Computed values

Ca8In (space group I4/mmm) by DFT-r2SCAN -> avg. Bader charge (Ca) 0.36 e, avg. Bader charge (In) -2.91 e
tetragonal InBiF₄ (space group I4₁/amd) by DFT-r2SCAN -> avg. Bader charge (Bi) 2.26 e, avg. Bader charge (In) 0.97 e, avg. Bader charge (F) -0.81 e
fergusonite thulium orthoniobate by DFT-r2SCAN -> avg. Bader charge (Tm) 2.28 e, avg. Bader charge (Nb) 2.81 e, avg. Bader charge (O) -1.27 e
hexagonal thallium cobalt trichloride (space group P6₃/mmc) by r²SCAN+U -> avg. Bader charge (Tl) 0.82 e, avg. Bader charge (Co) 1.25 e, avg. Bader charge (Cl) -0.69 e
triclinic C₂₂H₁₈N₄O₂S₂ (space group P1̄) by r²SCAN+rVV10 -> avg. Bader charge (C) 0.21 e, avg. Bader charge (H) 0.17 e, avg. Bader charge (O) -1.20 e, avg. Bader charge (N) -1.32 e, avg. Bader charge (S) -0.01 e
Er3Ru2Ge3 (space group Cmcm) by DFT-r2SCAN -> avg. Bader charge (Er) 1.55 e, avg. Bader charge (Ru) -1.03 e, avg. Bader charge (Ge) -0.87 e
In₂Li₃Na₃F₁₂ garnet by DFT-r2SCAN -> avg. Bader charge (Na) 0.91 e, avg. Bader charge (Li) 0.91 e, avg. Bader charge (In) 2.18 e, avg. Bader charge (F) -0.82 e
orthorhombic SnMn₅ (space group Cmmm) by DFT-r2SCAN -> avg. Bader charge (Mn) 0.16 e, avg. Bader charge (Sn) -0.79 e
orthorhombic Pt₂W (space group Cmcm) by DFT-r2SCAN -> avg. Bader charge (W) 1.20 e, avg. Bader charge (Pt) -0.60 e
orthorhombic AlAg₅La₆ (space group Cmmm) by DFT-r2SCAN -> avg. Bader charge (La) 1.28 e, avg. Bader charge (Ag) -1.29 e, avg. Bader charge (Al) -1.20 e
tetragonal VTiSi₂As₂ (space group P4mm) by DFT-r2SCAN -> avg. Bader charge (Ti) 1.38 e, avg. Bader charge (V) 1.06 e, avg. Bader charge (Si) -0.45 e, avg. Bader charge (As) -0.77 e
orthorhombic GaScGe (space group Cmmm) by DFT-r2SCAN -> avg. Bader charge (Sc) 1.44 e, avg. Bader charge (Ga) -0.42 e, avg. Bader charge (Ge) -1.02 e